Computed values

formula, symmetry, system, method, frequency below which phonons contribute 50% of κL in 100 nm grains [1/cm], frequency below which phonons contribute 90% of κL in 100 nm grains [1/cm]
AlSnO(BO3), #62, at T = 600 K, r²SCAN, 74, 402
BaAlGeF, #129, at T = 300 K, r²SCAN, 81, 238
C40 titanium disilicide, -, at T = 300 K, r²SCAN, 166, 291
CaGeS2, #26, at T = 600 K, r²SCAN, 72, 216
Ti3Ni4Bi2Sb2, #121, at T = 300 K, r²SCAN, 59, 137
NaBaAlS3, #62, at T = 300 K, r²SCAN, 39, 229
KZn4AsP2, #166, at T = 300 K, r²SCAN, 67, 153
La2ZrSe5, Pnma, at 600 K, r2SCAN+rVV10, 47, 131
Al2CS, #115, at T = 600 K, r²SCAN, 180, 308
Cu2Mg(PO4)2, #1, at T = 300 K, r²SCAN, 82, 212
Ca3GeN3, #148, at T = 600 K, r²SCAN, 82, 209
Li5AlO4, Pmmn, at 300 K, r²SCAN, 129, 300
lithium strontium phosphate (LiSrPO4), #169, at T = 600 K, r²SCAN, 54, 216
BaCo2(PO4)2, R-3, at 600 K, r2SCAN+U, 85, 358
KGa3, I-4m2, at 300 K, r²SCAN, 42, 96
Ni2GaSe2S, #9, at T = 300 K, r²SCAN, 55, 118
niobium oxytrifluoride (NbOF3), #39, at T = 300 K, r2SCAN+rVV10, 97, 688
HP2-silicon disulfide, -, at T = 600 K, r²SCAN, 49, 195
CuCrSnS4, #74, at T = 300 K, r²SCAN, 60, 156
lithium gadolinium tetraphosphate (LiGdP4O12), #15, at T = 600 K, r²SCAN, 62, 574
La6IrO12, #148, at T = 600 K, r²SCAN, 54, 156
Ba4Mn3TiO12, #166, at T = 300 K, r2SCAN+U, 73, 315
KBa4Bi3O, #140, at T = 300 K, r2SCAN+rVV10, 30, 121
Ba2Zr3S8, #12, at T = 600 K, r2SCAN+rVV10, 38, 128
Al2TiBr8, #58, at T = 300 K, r2SCAN+U+rVV10, 30, 114
La4O4SeS2, #38, at T = 300 K, r²SCAN, 75, 239
GaSnO(BO3), Pnma, at 600 K, r²SCAN, 63, 263
Hf3SnO8, #3, at T = 300 K, r²SCAN, 87, 291
Zn2V3O8, #1, at T = 300 K, r2SCAN+U, 70, 194
Cr2TiO4, #141, at T = 300 K, r2SCAN+U, 106, 312
Bi2InS4Cl, #12, at T = 300 K, r2SCAN+rVV10, 53, 194
LaSi3N5, #19, at T = 300 K, r²SCAN, 100, 417